## bare Cu(111) vs. a-SiO2 (4.1 OH/nm²), initial uptake of tetrakis(ethylmethylamido)hafnium with no inhibitor, precursor partial pressure 10 Pa
transition-state theory on r2SCAN+rVV10 (no better than guessing on published processes) results
remark: this method missed its lab check on sticking probabilities; first steps on ideal surfaces, not a film's selectivity; one patch of a glass that a learned potential made; the slab has a lower form; this approach missed its lab check on selectivity; uptake on Cu(111) may be too high; uptake on SiO2 may be too high
log10 of the uptake rate ratio of Cu(111) to SiO2 at 150 °C: 0.0
log10 of the uptake rate ratio of Cu(111) to SiO2 at 250 °C: 0.0
log10 of the uptake rate ratio of Cu(111) to SiO2 at 350 °C: 0.0